Task: estimate the HSE result for K2MnGeF6 [R-3].
Answer: calculated VBM–CBM gap 4.1 eV

Q: What does HSE give for N substituting for O (N(O)) (site 3 of 3) in Ru2O5 [C2/c] (1/20 substitution) (remark: doubtful: the cell isn't fully relaxed)?
A: The substitution energy is 2.9 eV.

Q: What does HSE give for Pd substituting for Ti in β-Al2TiO5 [Cmcm] (1 in 6)?
A: The substitution energy is 9.9 eV.

Task: estimate the r²SCAN result for a Si substitutional (Si(Rh)) in Rh [Fm-3m] (1/27 substitution).
Answer: lattice parameter a 3.794 Å, ⟨d⟩ from the doped site to its 12 NNs 2.645 Å and ΔV_atom/V_atom -0.457 %

Q: What does AM05 give for the (11-20) surface plane of CoNiCu4 [P3m1] (5.0 Å thick film) (remark: doubtful: it includes the strain energy of another functional's geometry)?
A: The surface energy γ is 2.6 J/m².

Task: estimate the MACE-MPA-0+D3(BJ) (machine-learned potential) result for Ba2Sr2S3O [I4/mmm].
Answer: θ_D from the mean sound velocity 281.4 K

Q: What does HSE12 give for HfZrAg [P4/nmm]?
A: The calculated VBM–CBM gap is 0.0 eV.

Task: estimate the r²SCAN result for the (100) surface of CoNi2Si6 [C2/m] (3.8 Å film).
Answer: electronic DOS in a window of about ±0.2 eV centered on the Fermi energy 0.378 states/eV per atom

Task: estimate the BEEF-vdW result for Sc substituting for Hf in MgHfZrPd [P4mm] (1 in 8).
Answer: electronic DOS in a window of about ±0.4 eV centered on the Fermi energy 0.621 states/eV per atom

Q: What does SevenNet-l3i5 (machine-learned potential) give for Ta2NbGa2 [P4/mbm]?
A: The formation energy from the elements is -0.3 eV/atom.

Q: What does PET-OMat-S (machine-learned potential) give for the (100) surface plane of ErMnO3 [Pnma] (8.2 Å thick film)?
A: The surface energy γ is 1.0 J/m².

Q: What does SevenNet-l3i5 (machine-learned potential) give for neutral antisite As on the In sublattice (As(In)) (site 2 of 3) in In3Al3P2As4 [P3m1] (48-atom supercell, elemental reference states)?
A: The formation energy E_f is 0.9 eV.

Q: What does HSE give for VGeSb [P4/nmm] (remark: doubtful: it includes the strain energy of another functional's geometry)?
A: The formation energy from the elements is -0.2 eV/atom.

Q: What does SG4 give for Cu2Te [C2/m]?
A: The electronic DOS in a window of about ±0.4 eV centered on the Fermi energy is 0.241 states/eV per atom.

Task: estimate the PBEsol+DMFT result for Cd substituting for Al (Cd(Al)) in Fe3GaAl [R-3m] (25% Cd doping).
Answer: maximum long-time d-shell magnetic moment in the paramagnetic phase 1.333 μB and maximum instantaneous local moment of a d shell 2.115 μB

Q: What does GGA-PBEsol give for the (100) surface plane of BeZn4S5 [I-4m2] (5.6 Å thick film)?
A: The electron affinity (EA) is 4.0 eV.

Q: What does HSE give for Se substituting for Cl (Se(Cl)) in Sr2HFCl2 [P-4m2] (1/16 substitution) (remark: doubtful: two programs disagree under PBEsol)?
A: The highest spin moment of any atom is 0.677 μB.

Q: What does GGA-PBEsol give for the (100) surface plane of tetragonal YSF (9.3 Å thick film)?
A: The ionisation energy is 5.5 eV.

Task: estimate the HSE result for In substituting for Y in Y2MnS4 [I41/amd] (1 in 8).
Answer: calculated widest DOS gap near the Fermi level E_F 2.368 eV, calculated energy of the lowest unoccupied state relative to the highest occupied state 2.368 eV, total spin moment per cell 20 μB and highest spin moment of any atom 4.535 μB

Q: What does OFR2 give for Sb substituting for Pt (Sb(Pt)) (site 4 of 4) in ordered PtS0.25Se1.75 [P3m1] (1/12 substitution)?
A: The electronic DOS in a window of about ±0.4 eV centered on the Fermi energy is 0.210 states/eV per atom.

Q: What does HSE give for the (010) surface plane of TiRh2 [Cmmm] (11.8 Å thick film)?
A: The WF is 5.0 eV.

Task: estimate the HSE result for HfTiTaPd [P4mm] (remark: doubtful: it includes the strain energy of another functional's geometry).
Answer: formation energy from the elements -0.3 eV/atom

Task: estimate the SevenNet-l3i5 (machine-learned potential) result for Nb2Mo2AlC3 [P6_3/mmc].
Answer: compression modulus 195 GPa

Task: estimate the GGA-PBEsol result for the (100) surface plane of Na2CdSiSe4 [I-4] (6.7 Å thick film).
Answer: calculated VBM–CBM gap 2.0 eV